First-principles data

Crystal, Symmetry, System, Theory, Remark, Result
hafnium zirconate (HfZrO4), Pc, "N_i, M_tot = 0 μ_B at q = +5, M_tot = 1 μ_B at q = +4, metastable state at q = +4", DD-r2SCAN, one charge is never the lowest (negative U); an unsure charge correction; a lower structure may be missing, mass-weighted displacement ΔQ between charge states +5 and +4 5.96 amu^½ Å; maximum atomic displacement between charge states +5 and +4 0.72 angstrom
amorphous InGaZnO_x (In/Ga/Zn molar ratio 2/1/3), -, "O atom (neighbours Ga at 1.84 Å (which has 4 O), Zn at 2.13 Å (4 O), In at 2.24 Å (5 O), In at 2.57 Å (6 O); 2.79 Å from the defect) at an O vacancy holding one H (charge +1; as H on metal; the missing O was bonded to 1 Ga and 3 Zn; nearest metals Zn at 1.8 Å, Zn at 2.0 Å, Zn at 2.3 Å, Ga at 2.9 Å and Zn at 3.4 Å)", r2SCAN ΔSCF, "not checked against measurements; a learned potential made the glass; without the cell's charged background, about 0.2 eV higher per unit of positive charge", O 1s core-level shift (CLS) from the mean O binding energy in the pristine film 0.22 eV
"zinc blende ZnO doped with Sn on 2.08% of cation sites, charge-compensated by cation vacancies on 2.08% of cation sites", -, "stress-free, Zn46SnO48 SQS supercell, one configuration", HSE06 on r2SCAN+rVV10 geometries, this method missed its lab check, computed band gap Eg (counting any defect levels) 2.1 eV
layered hexagonal (held flat) GaN with Zn on 8.33% of the cation sites and Zr on 8.33% of the cation sites, -, "clamped to the wurtzite phase's (0001) plane at -2% biaxial strain, one quasi-random Ga40Zn4Zr4N48 cell", PBEsol, not checked against measurements, unit-cell edge length a 3.162 angstrom; cell parameter c 5.295 angstrom
protolysis reaction ZrCl4(g) + CH3CH(CH3)OH(g) → Zr(CH3CH(CH3)O)Cl3(g) + HCl(g), -, -, r2SCAN-D4//ωB97X-D3(BJ), the same calculation in ωB97M-V missed its lab check on transition metals' reaction enthalpies, enthalpy change from reactants to products at 298 K -10.0 kJ mol⁻¹
*CH2 + *O → *CH + *OH on Ir(100), -, -, r2SCAN+rVV10//rev-vdW-DF2, not checked against measurements, "reaction energy E_rxn, non-interacting separate adsorbates -0.97 eV"
"aqueous conversion of [GeF(H2O)2]⁺ (trigonal pyramidal, singlet) to [GeF(H2O)4]⁺ (square pyramidal, singlet)", -, mass-balanced with liquid-phase water, r2SCAN-D4/SMD//B3LYP-D4 with no outer waters, not checked against measurements, ΔG°(25 °C) 16.4 kJ mol⁻¹
Mg3CdTe4, P-43m, "Bi_Mg, alloy with an ordered atomic arrangement", G0W0 from r2SCAN + r2SCAN+rVV10 relaxation energies, "spin-orbit coupling matters here, and is left out; the host's gap may be too narrow; not converged with the cell's size; not checked against measurements", (+/0) CTL above the VBM 2.22 eV; acceptor ionization energy (0/-) 2.64 eV
A-lanthanum sesquioxide, -, "Al_La–Si_La pair, charge -1, C1 symmetry, local vibrational mode: the 2nd highest of 7, mainly a stretch of O-Si", r²SCAN, the structure may be metastable in r2SCAN, fractional contribution to the kinetic energy of the mode from one oxygen atom located 1.71 Å from the defect silicon 0.46; mode kinetic energy fraction on the defect Si 0.33; fractional contribution to the kinetic energy of the mode from one oxygen atom located 1.77 Å from the defect aluminum 0.08; mode kinetic energy fraction on the defect Al 0.06; fractional contribution to the kinetic energy of the mode from one oxygen atom located 1.72 Å from the defect silicon 0.02; polar angle θ of the displacement relative to c (defect Si) 67 deg
SiCl3CH3 adsorbate on the Si/Ti-terminated Ti5Si3(0001) facet, -, -, rev-vdW-DF2, this method missed its lab check; the program warned about an electronic state, E_ads (negative if bound) -1.04 eV; formation energy w.r.t. CH4(g) + SiH4(g) + HCl(g) + H2(g) -3.42 eV
"trimethylsilylated α-cristobalite SiO2(101) (2.4 OSiMe3/nm², 2.4 OH/nm²)", -, "C atom (in a molecule with no bond to the surface; bonded to 3 H and C; 0.5 Å below the adsorbate-free surface's top heavy atom) of intact adsorbed Hf(MeCp)2Me(OMe), surface coverage 0.61 nm⁻²", r2SCAN ΔSCF on r2SCAN+rVV10 geometries, "its lab check passed, but had no case like this; one of several forms of this termination", "C 1s binding energy (referenced to the vacuum level of the adsorbate-free surface, calibrated to one measured line) 289.10 eV"
bare Ta(110) surface, -, "ordered monolayer of the carboxylic acid C7H6O2 (R-COOH → RCOO* + ½ H2, R = phenyl), 3.72 molecules per square nanometre, with 2 in the computational cell", rev-vdW-DF2, "a carboxylate has bent over, and binds through its carbon too", number of adsorbate–surface bonds averaged over the molecules 7.5 per molecule; average adsorbate–substrate bond length d(O–Ta) 2.18 angstrom; average adsorbate–substrate bond length d(C–Ta) 2.55 angstrom
P migration along the Σ5 (310)[001] symmetric tilt grain boundary in fcc Rh, -, -, r²SCAN, this method missed its lab check, segregation energy from the energetically most favorable site in bulk rhodium (negative if exothermic) -1.80 eV
pristine anatase TiO2(101), -, "C atom (bonded to 3 H and C) of intact adsorbed EtCOOH, surface coverage 0.86 nm⁻²", HSE06 ΔSCF on r2SCAN+rVV10 geometries, -, "C 1s binding energy (referenced to the vacuum level of the adsorbate-free surface, calibrated to one measured line) 290.58 eV"
an O vacancy near the interface of orthorhombic HfO2(100) on amorphous SiO2, -, "0.3 Å into the orthorhombic HfO2 from interface 2, at a site bonded to 2 Hf + 1 Si, Fermi level at the VBM of orthorhombic HfO2, against O2 molecules", HISS, one site in one model; the defect moves or rebonds away from this site; not converged with the cell's size; not checked against measurements, E^f (q = +2) -2.98 eV
amorphous indium zinc oxide with an atomic In:Zn ratio of 2:1, -, "O atom (bonded to 3 In and 1 Zn; to 4 In and 1 Zn without the defect; 4.00 Å from the defect) at an O vacancy holding two H (charge +2; as one H on metal and a hydroxyl; the missing O was bonded to 2 In and 2 Zn; nearest metals Zn at 2.2 Å, In at 2.2 Å, Zn at 2.3 Å, In at 2.6 Å and In at 2.9 Å)", HSE06 on r2SCAN geometries, such values missed their lab check; a learned potential made the glass; includes a lasting rearrangement of the glass, ¹⁷O NMR quadrupolar coupling parameter C_Q -1.70 MHz